When Hf(Si)–As(Si) in low quartz (SiO2) (charge 0, spin 1/2, about C1 symmetry, nucleus: Si with 4 O at 1.61 to 1.62 Å, 3.11 Å from the atom with the most spin) is calculated with hybrid DFT (HSE06) (remark: this charge is never the stable one; the isotropic part lacks core polarization), the eigenvalue of A(²⁹Si) closest to zero is -13.9 MHz, the ²⁹Si principal hyperfine coupling constant (intermediate in magnitude) is -14.0 MHz and the ²⁹Si HF tensor principal value A_ii (largest in magnitude) is -22.4 MHz. We ran r2SCAN+rVV10 on initially clean rutile GeO2(110) with 1.9 adsorbed HF molecules per nm² (surface unit cell of 1.07 nm²) (remark: sensitive to the slab's thickness) and found that its Q_Bader (mean) of added H bound to 1 O is 0.65 e and its average H–O distance for added H with 1 bonded O neighbours is 0.973 Å. We ran PBE0-D3(BJ)//ωB97X-D3(BJ) on the gas-phase dissociative ionization e⁻ + Ni(OH)(hfac) → Ni(hfac) + OH⁺ + 2 e⁻ (hfac: hexafluoroacetylacetonato) (remark: not checked against measurements) and found that its thermodynamic energy threshold E_thr at 0 K is 16.29 eV. We ran DFT-PBEsol on an isolated Ru atom adsorbed on 1L-WS2 at +3% biaxial strain (remark: the same calculation in r2SCAN+rVV10 missed its lab check on metal adatoms) and found that its adsorption energy referenced to the isolated gas-phase atom (negative if bound) is -3.583 eV. When Au(Al) in wurtzite AlN (charge 0, spin 1, about C1 symmetry, nucleus: Au with 4 N at 2.11 to 2.18 Å, part of the defect and with the most spin) is calculated with DD-PBE0 on HSE06 geometries (remark: transition-metal guests' couplings missed their lab check; the orbital term is left out, and may be large), the isotropic part of the ¹⁹⁷Au hyperfine tensor is -103 MHz and the dipolar part T of the ¹⁹⁷Au hyperfine coupling (A∥ = a_iso + 2T) is -6.04 MHz. We ran DFT (r2SCAN) on a Zn atom (bonded to 5 O; to 4 O without the defect; 3.60 Å from the defect) at an O vacancy holding one H (charge -1; as H on metal; the missing O was bonded to 2 In and 2 Zn; nearest metals Zn at 1.7 Å, Zn at 2.0 Å, In at 2.1 Å, In at 2.1 Å and In at 3.1 Å) in a-In–Ga–Zn–O with cation ratio In:Ga:Zn = 1:1:2 (remark: not checked against measurements; a learned potential made the glass; it may ionize in a larger cell; metals trap two of the electrons, and in HSE06 such forms are almost never as stable as charge +1; without the cell's charged background, about 0.2 eV higher per unit of positive charge; with the core hole its sign may differ) and found that its initial-state zinc 1s core-electron binding energy minus its mean value in the film without defects is -0.04 eV and its ΔE_B(Zn 1s, initial state) with respect to the same site in the defect-free cell is -0.18 eV. When the aqueous reaction CH3C(O)OOH + Si(OH)3(SiH2PH2) → CH3COOH + Si(OH)3(OSiH2PH2) (undissociated molecules at 1 mol/L in pure water, no explicit solvent) is calculated with ωB97M-V/C-PCM//B3LYP-D4 (remark: checked against only a few measurements), the ΔG of reaction (25 °C) is -553.7 kJ/mol. When the reaction 2 Ti(C6H6)2(g) + 1/2 Si2Cl6(g) → TiSi(s) + TiCl3(g) + 2 C6H6(g) + 6 C2H2(g) is calculated with rev-vdW-DF2 (remark: this method missed its lab check, putting depositions too far uphill), the electronic contribution to the reaction energy is 12.48 eV, the ΔG_rxn (200 °C, each gas at 1 bar) is 6.62 eV, the ΔG_rxn (300 °C, each gas at 1 bar) is 5.52 eV and the ΔG_rxn (400 °C, each gas at 1 bar) is 4.41 eV. When an In atom (bonded to 6 O; 3.17 Å from the defect) at an O vacancy (charge 0; the missing O was bonded to 2 In, 1 Ga and 1 Zn; nearest metals Zn at 1.5 Å, Ga at 1.7 Å, In at 2.2 Å, In at 2.7 Å and In at 3.2 Å) in a-In–Ga–Zn–O with cation ratio In:Ga:Zn = 3:2:1 is calculated with HSE06 on r2SCAN geometries (remark: such values missed their lab check, which had only other elements; a learned potential made the glass; the sign means little, as η is near 1), the ¹¹⁵In quadrupolar coupling constant C_Q is 292 MHz. When a 2-atom Al cluster on TiN(111), with a full layer of F in the places of the next N (lowest form found, unreacted with the surface) is calculated with r2SCAN+rVV10 (remark: this method missed its lab check; rests on an intact structure that is metastable against reacting with the surface; an idealized termination), the per-atom energy with the bulk metal as zero is 2.57 eV and the per-atom atomization energy of the supported cluster, to free atoms and the bare surface is 1.17 eV. When a C atom (in C4H9O; bonded to O and 3 C) of the adsorbed product of the step OH* + tBuOH → OtBu* + H2O on (0001)-oriented wurtzite-phase ZnO, surface-hydroxylated to 5.6 bridging OH groups/nm² (at a coverage of 0.92/nm²) is calculated with HSE06 ΔSCF on r2SCAN+rVV10 geometries (remark: the slab has an unscreened polarization field; the slab's own field lowers the top's lines by roughly 0.2 eV against the substrate's; the product may have lower forms), the C 1s BE (vs. E_vac of the adsorbate-free surface, one-point calibration to experiment) is 290.08 eV. We ran DFT-PBEsol on Ca1 O1 (Fm-3m) ((110)[1-10] shear loading, all other σ_ij = 0) (remark: not checked against measurements; in r2SCAN an instability sets in before the peak) and found that its critical engineering shear strain at the stress peak is 24.5 %.